Calculated properties

optB88-vdW gives La₂IrTe [R3̄m, rhombohedral] an atomic volume of 31 A^3/atom.